Ag2AuSn (P4/mmm) / PET-OMat-S (machine-learned potential) / volume per atom 19.4 Å³ per atom
Ca2S4Th (Cmmm) / PET-MAD-S 1.6 (machine-learned potential) / volume per atom 27.7 Å³ per atom